DFT results

crystal  symmetry  case  method  remark  formation energy [eV]
CuGaSe4Zn2  R3m  neutral Zn vacancy defect (site 2 of 2), 32-atom cell, chemical potentials of the pure elements  r²SCAN+D4  -  0.17
Au8Hf2Zn  C2/m  neutral Zn interstitial, 33-atom cell, chemical potentials of the pure elements  DFT (PBEsol)  -  0.41
Al2Se2SrTe2  Cccm  neutral Sr vacancy defect, 28-atom cell, chemical potentials of the pure elements  PET-OMat-S (machine-learned potential)  -  5.53
Y3Zr2N4  P-3m1  neutral Y vacancy (6-fold site), 36-atom cell, from the pure elements  r²SCAN+D3(BJ)-ATM  -  4.44
C15b MgNi4Y  -  neutral Ni antisite on the Y site, 24-atom cell, chemical potentials of the pure elements  DFT-LDA  doubtful: it includes the strain energy of another functional's geometry  3.37
RuIr3O8  R-3  neutral O vacancy (next to 2 Ir and 1 Ru), 24-atom cell, from the pure elements  HSE06 hybrid DFT  doubtful: it includes the strain energy of another functional's geometry  3.47
Ca3LaNi8  R3m  neutral Ni vacancy defect (site 2 of 4), 36-atom cell, chemical potentials of the pure elements  DFT (PBEsol)  -  1.55
In3La10Sb3  P-62m  neutral Sb vacancy defect, 32-atom cell, chemical potentials of the pure elements  DFT (PBEsol)  -  3.73
BaLaAuTe3  Cmcm  neutral Au vacancy, 36-atom cell, from the pure elements  r2SCAN meta-GGA  -  0.84
N8Y5Zr3  R-3m  neutral Y vacancy defect (site 2 of 3), 32-atom cell, chemical potentials of the pure elements  r²SCAN+D3(BJ)-ATM  -  4.91
Ni4P2Zr  P42/mnm  neutral Ni antisite on the P site, 28-atom cell, chemical potentials of the pure elements  PET-OMat-S (machine-learned potential)  -  2.61
CaLa2Ru  C2/m  neutral Ru antisite on the La site (3-fold site), 24-atom cell, chemical potentials of the pure elements  DFT (PBEsol)  -  2.09
Al5P2AsSb2  Imm2  neutral As-on-Sb antisite, 70-atom cell, from the pure elements  optB86b-vdW  doubtful: it includes the strain energy of another functional's geometry  -0.82
MgS4SnTl2  I-42m  neutral Sn vacancy defect, 32-atom cell, chemical potentials of the pure elements  DFT-LDA  doubtful: the cell's symmetry or starting geometry may have kept it from a lower structure  4.99
Ti3Pt3GeSi2  Imm2  neutral Ti vacancy (site 2 of 2), 36-atom cell, from the pure elements  r²SCAN+rVV10  -  4.78
Cu4Ga3SnSr2  P-4m2  neutral Cu vacancy defect (site 1 of 3), 30-atom cell, chemical potentials of the pure elements  SOGGA  doubtful: it includes the strain energy of another functional's geometry  0.71
C2N5Zr7  C2/m  neutral Zr vacancy defect (site 4 of 4), 42-atom cell, chemical potentials of the pure elements  r²SCAN+SOC  doubtful: it includes the strain energy of another functional's geometry  7.70
FeGaIr  P-62m  neutral Ir antisite on the Ga site, 27-atom cell, chemical potentials of the pure elements  PET-OMat-S (machine-learned potential)  -  0.77
SrP4  P21/c  neutral P interstitial, 30-atom cell, P-rich  DFT (PBEsol)  doubtful  0.86
Ge7V10  P-31m  neutral Ge interstitial, 34-atom supercell, V-rich conditions  r2SCAN meta-GGA  -  1.96
Pb5S5SeSn  Pm  neutral Pb vacancy defect (site 5 of 5), 24-atom cell, chemical potentials of the pure elements  DFT (PBEsol)  -  2.00
InPd2RhSc4  R-3m  neutral In antisite on the Pd site, 32-atom cell, chemical potentials of the pure elements  MACE-MPA-0 (machine-learned potential)  -  1.06
HfTa3C4  Cmmm  neutral Ta-on-Hf antisite, 32-atom cell, from the pure elements  HSE06 hybrid DFT  doubtful: it includes the strain energy of another functional's geometry  0.91
Ge3Zr5  Fmmm  neutral Zr vacancy defect (site 1 of 3), 32-atom supercell, Ge-rich conditions  HSE06 hybrid DFT  doubtful: it includes the strain energy of another functional's geometry  1.03